Calculated properties

crystal	space group	system	method	Ni RMS thermal displacement per Cartesian direction at 298 K from PBEsol [angstrom]
TlNiCe	P-62m	element: Ni	PBEsol, harmonic	0.111